Simulation summary

Task: estimate the N12 result for a neutral indium vacancy defect (site 3 of 3) in In3Ga4P6As in Cm (28-atom simulation cell) (remark: doubtful: the moment doesn't fit the electron count, so bands are partly filled on this k-mesh).
Answer: net μ_spin per cell 1.822 μB and largest single-site spin moment (m_max) 0.292 μB

Q: What does r²SCAN+D3(BJ)-ATM give for a neutral sulfur vacancy defect (site 6 of 6) in HfSnS3Te in Cm (24-atom cell, chemical potentials of the pure elements)?
A: The E_f is 4.8 eV.